With RPBE//rev-vdW-DF2, we obtain for the reaction Ti(N(CH3)2)3(Cp)* → Ti(CH3NCH2)(N(CH3)2)2(Cp)* + H* on Al-terminated γ-TiAl(110) (remark: this method puts whole depositions too far uphill) a ΔE$_{rxn}$ (species adsorbed separately) of 0.33 eV. With r2SCAN+rVV10//rev-vdW-DF2, we obtain for the reaction BC* → B* + C* on Al/Rh-terminated RhAl(110) (remark: not checked against measurements) a ΔE$_{rxn}$ (species adsorbed separately) of 0.77 eV. With optB88-vdW//rev-vdW-DF2, we obtain for the reaction RuCp2* → Ru(cyclo[CCHCHCHCH])(Cp)* + H* on Ru(10-11) (remark: this method puts whole depositions too far uphill) a ΔE$_{rxn}$ (species adsorbed separately) of -2.92 eV. Calculations on the reaction Cl* + H* → HCl(g) (recombinative desorption) at the two atoms of one dimer (Ge-Cl and Ge-H) on Si(001)-(2×1) with no spectator adsorbates around the reaction site (slab model with a 2.36 nm² lateral cell) with r2SCAN+rVV10 (remark: not checked against measurements) yield an energy change of reaction, final state = separated products of 1.98 eV, a reaction energy, final state = products on the surface before desorption of 1.62 eV and an energy needed to release the adsorbed product into the gas phase of 0.36 eV.